{"formula": "AgAl3As2Se2", "sg": "P-4m2, tetragonal", "xc": "GW (G₀W₀@r²SCAN)", "calculated least direct gap [eV]": 2.42, "quasiparticle weight at valence top": 0.78, "quasiparticle weight at conduction bottom": 0.80, "calculated band gap with spin-orbit coupling [eV]": 2.37, "calculated least direct gap with spin-orbit coupling [eV]": 2.37}
{"formula": "MgMn3Pt12", "sg": "P4/mmm, tetragonal", "xc": "DFT (r2SCAN)", "plasma frequency [eV]": 4.95, "rms Fermi velocity [×10⁵ m/s]": 4.39, "resistivity times mean free path [×10⁻¹⁶ Ω m²]": 9.74, "lowest plasma frequency [eV]": 4.53, "highest plasma frequency [eV]": 5.15, "resistivity times mean free path along best axis [×10⁻¹⁶ Ω m²]": 9.02}